First-principles data

an unsupported (100) nanosheet comprising 6 cationic layers of orthorhombic Pca21-HfO2 (1×2 surface cell, polar axis c, bare, 2 Lu on the Hf sublattice and 1 O vacancy per 51 Å² cell, defects in the middle layers) was studied in LDA on r²SCAN+rVV10 geometries (remark: not checked against measurements; the doped film is only metastable; includes a rearrangement of a face), where its Lu dopant solution energy vs. bixbyite Lu2O3 taken in and monoclinic HfO2 expelled equals 0.501 eV per Lu and its vacuum-level step change abs(ΔE_vac(doped) − ΔE_vac(undoped)) equals 0.33 eV.

Within LDA on r²SCAN+rVV10 geometries, an unsupported (001) nanosheet comprising 6 cationic layers of orthorhombic Pca21-Hf0.5Zr0.5O2 (P ∥ c, Hf/Zr layer-ordered, 1×2 supercell, passivated by 2 OH⁻ on the +P face and 2 H⁺ on the −P face, 2 Lu_Hf + 1 V_O per 53 Å², dopants in the top cation layer of the +P face) (remark: not checked against measurements; includes a lasting rearrangement of the host) is found to have a Lu dopant solution energy vs. bixbyite Lu2O3 taken in and monoclinic HfO2 expelled of -0.078 eV per Lu.